Simulation summary

We ran DFT (PBEsol) on Cd2HgO3 in Imm2 and found that its shear modulus (VRH average) is 10.75 GPa, its Young's modulus E in the Hill approximation is 31.16 GPa, its Poisson's ratio (Hill) is 0.449, its polycrystalline longitudinal sound velocity is 3.854 km s⁻¹, its aggregate shear-wave velocity V_S is 1.173 km s⁻¹ and its θ_D from the mean sound velocity is 155.5 K.
We ran MACE-MPA-0 (machine-learned potential) on ordered Cr3Sn0.25Si0.75 in Fm-3 and found that its shear modulus (VRH average) is 116.4 GPa, its Young's modulus E in the Hill approximation is 297.2 GPa, its maximum zone-centre vibrational frequency of the computational cell is 355.3 cm⁻¹, its alloy formation enthalpy from the Pm-3n parent compounds Cr3Si and Cr3Sn is 10.35 meV/atom, its Poisson's ratio (Hill) is 0.277 and its polycrystalline longitudinal sound velocity is 7.233 km s⁻¹.
When ZrNbSb in Fmmm is calculated with PET-OMat-S (machine-learned potential), the shear modulus (VRH average) is 38.11 GPa, the Young's modulus E in the Hill approximation is 103.6 GPa, the Poisson's ratio (Hill) is 0.359, the polycrystalline longitudinal sound velocity is 4.677 km s⁻¹, the aggregate shear-wave velocity V_S is 2.193 km s⁻¹ and the θ_D from the mean sound velocity is 264.9 K.
When Ca8ZnCd3Si4 in Pm-3m is calculated with PET-OMat-S (machine-learned potential), the shear modulus (VRH average) is 25.89 GPa, the Young's modulus E in the Hill approximation is 63.21 GPa, the maximum zone-centre vibrational frequency of the computational cell is 211.2 cm⁻¹, the alloy formation enthalpy from the Fm-3m parent compounds Ca2ZnSi and Ca2CdSi is 0.583 meV/atom, the Poisson's ratio (Hill) is 0.221 and the polycrystalline longitudinal sound velocity is 4.572 km s⁻¹.
When ordered CdS0.4Te0.6 in Imm2 is calculated with DFT (PBEsol), the shear modulus (VRH average) is 15.26 GPa, the Young's modulus E in the Hill approximation is 41.30 GPa, the Poisson's ratio (Hill) is 0.353, the polycrystalline longitudinal sound velocity is 3.471 km s⁻¹ and the aggregate shear-wave velocity V_S is 1.652 km s⁻¹.
We ran PET-MAD-S 1.6 (machine-learned potential) on TiAlN in I-4m2 and found that its shear modulus (VRH average) is 62.84 GPa, its Young's modulus E in the Hill approximation is 166.9 GPa, its elastic constant C11 is 231.2 GPa, its elastic constant C12 is 109.6 GPa, its elastic constant C13 is 138.5 GPa and its elastic constant C33 is 218.1 GPa.
When Ba3LaS4 in P2/c is calculated with PET-MAD-S 1.6 (machine-learned potential), the shear modulus (VRH average) is 27.54 GPa, the Young's modulus E in the Hill approximation is 70.16 GPa, the Poisson's ratio (Hill) is 0.274, the polycrystalline longitudinal sound velocity is 4.383 km s⁻¹, the aggregate shear-wave velocity V_S is 2.446 km s⁻¹ and the θ_D from the mean sound velocity is 259.1 K.
We ran PET-OMat-S (machine-learned potential) on CoNiCu6Al4 in C2/m and found that its shear modulus (VRH average) is 48.25 GPa, its Young's modulus E in the Hill approximation is 128.4 GPa, its maximum zone-centre vibrational frequency of the computational cell is 421.3 cm⁻¹, its alloy formation enthalpy from the P-3m1 parent compounds NiCu3Al2 and CoCu3Al2 is 5.137 meV/atom, its Poisson's ratio (Hill) is 0.331 and its polycrystalline longitudinal sound velocity is 5.387 km s⁻¹.
We ran PET-OMat-S (machine-learned potential) on Pb4CdSeSTe3 in Cm and found that its shear modulus (VRH average) is 14.47 GPa, its Young's modulus E in the Hill approximation is 38.00 GPa, its maximum zone-centre vibrational frequency of the computational cell is 165.4 cm⁻¹, its alloy formation enthalpy from the Cm parent compounds Pb4CdSe2Te3 and Pb4CdS2Te3 is 4.562 meV/atom, its Poisson's ratio (Hill) is 0.313 and its polycrystalline longitudinal sound velocity is 2.641 km s⁻¹.
When U3Ru2RhSn3 in P-6 is calculated with PET-OMat-S (machine-learned potential), the shear modulus (VRH average) is 35.04 GPa, the Young's modulus E in the Hill approximation is 96.17 GPa, the maximum zone-centre vibrational frequency of the computational cell is 224.2 cm⁻¹, the alloy formation enthalpy from the P31m parent compounds URuSn and URhSn is 2.538 meV/atom, the Poisson's ratio (Hill) is 0.372 and the polycrystalline longitudinal sound velocity is 3.768 km s⁻¹.
We ran MACE-MPA-0+D3(BJ) (machine-learned potential) on BaSrCu2O3 in P-1 and found that its shear modulus (VRH average) is 17.74 GPa, its Young's modulus E in the Hill approximation is 47.62 GPa, its maximum zone-centre vibrational frequency of the computational cell is 744.2 cm⁻¹, its alloy formation enthalpy from the C2/m parent compounds Ba2Cu2O3 and Sr2Cu2O3 is 12.42 meV/atom, its Poisson's ratio (Hill) is 0.342 and its polycrystalline longitudinal sound velocity is 3.916 km s⁻¹.
We ran MACE-MPA-0 (machine-learned potential) on Co10CuNi in Cm and found that its shear modulus (VRH average) is 88.30 GPa, its Young's modulus E in the Hill approximation is 229.8 GPa, its maximum zone-centre vibrational frequency of the computational cell is 264.6 cm⁻¹, its alloy formation enthalpy from the Amm2 parent compounds Co5Ni and Co5Cu is 2.439 meV/atom, its Poisson's ratio (Hill) is 0.301 and its polycrystalline longitudinal sound velocity is 5.884 km s⁻¹.
We ran PET-OMat-S (machine-learned potential) on Mn2Fe4Co in R3m and found that its shear modulus (VRH average) is 76.38 GPa, its Young's modulus E in the Hill approximation is 162.7 GPa, its elastic constant C11 is 205.4 GPa, its elastic constant C12 is 14.61 GPa, its elastic constant C13 is -31.52 GPa and its elastic constant C33 is 247.3 GPa.
We ran r2SCAN meta-GGA on MnNi3Ga in C2/c (remark: doubtful) and found that its shear modulus (VRH average) is 60.27 GPa, its Young's modulus E in the Hill approximation is 161.7 GPa, its Poisson's ratio (Hill) is 0.341, its polycrystalline longitudinal sound velocity is 5.393 km s⁻¹, its aggregate shear-wave velocity V_S is 2.647 km s⁻¹ and its θ_D from the mean sound velocity is 390.8 K.
When WPd4 in I4/m is calculated with MACE-MPA-0 (machine-learned potential), the shear modulus (VRH average) is 84.97 GPa, the Young's modulus E in the Hill approximation is 225.0 GPa, the elastic constant C11 is 296.2 GPa, the elastic constant C12 is 148.8 GPa, the elastic constant C13 is 187.1 GPa and the elastic constant C33 is 278.3 GPa.
We ran MACE-MPA-0 (machine-learned potential) on WSb2S in C2/m and found that its shear modulus (VRH average) is 25.77 GPa, its Young's modulus E in the Hill approximation is 62.11 GPa, its Poisson's ratio (Hill) is 0.205, its polycrystalline longitudinal sound velocity is 3.032 km s⁻¹, its aggregate shear-wave velocity V_S is 1.847 km s⁻¹ and its θ_D from the mean sound velocity is 207.0 K.